With r2SCAN + SOC, we obtain for GdScO3 in No. 74 a MCA constant of 0.084 MJ/m³ and an E_MCA of 0.033 meV per magnetic atom. With r²SCAN, we obtain for Mg4Pt2In5 in No. 10 a Vzz(Pt) of -9.16 ×10²¹ V/m² and a platinum electric field gradient (EFG) asymmetry parameter of 0.97. With r²SCAN, we obtain for Ba3Zn in No. 123 a cohesive energy (E_coh) of 2.00 eV per atom, a DOS at EF of 0.81 per eV per atom, a bare Sommerfeld coefficient of 7.64 mJ/(mol K²) and a mass density of 4.01 g/cm^3. Calculations on a niobium-on-titanium substitution in ordered Zr0.5Ti0.5O2 in No. 13 (optimal growth conditions for forming the defect) with r2SCAN with HSE06 band edges (remark: further charges may be stable) yield a defect formation energy E^f for a mid-gap Fermi level of -0.99 eV. Calculations on MgTiCoPt in F-43m with r2SCAN + SOC yield an orbital moment of Co for c-axis magnetisation of 0.038 μB, an orbital moment of Pt for c-axis magnetisation of 0.027 μB and a mL(Co) with spins along the a direction of 0.042 μB. Calculations on FePt9In2 in P4/mmm with r2SCAN + SOC yield an orbital moment of Fe for c-axis magnetisation of 0.063 μB and a Fe orbital magnetic moment (spin quantization axis along [110]) of 0.061 μB. With r2SCAN+U+rVV10 shifted to the HSE06 gap, we obtain for MnAuBr4 in No. 2 a calculated absorption onset relative to the band gap of 0.07 eV, a direct absorption onset at α = 10 μm⁻¹ of 1.24 eV, an α at 589 nm (direct transitions only) of 24 per μm and an ideal solar cell efficiency for a 0.5 μm thick absorber with direct absorption only of 30.1 %. With r2SCAN shifted to the HSE06 gap, we obtain for Ca2AgSbO6 in No. 11 an α at 589 nm (direct transitions only) of 12 per μm.